Calculated properties

F on O's site in amorphous InGaZnO4 (at an O site originally bonded to Ga at 1.85 Å, Ga at 1.86 Å, Zn at 2.11 Å, Fermi level at the conduction band minimum, against ½F2 and ½O2) was studied in r2SCAN meta-GGA (remark: a learned potential made the glass; not checked against measurements; one site in one model), where its defect formation energy E^f[X^q] for q = +1 equals -1.23 eV.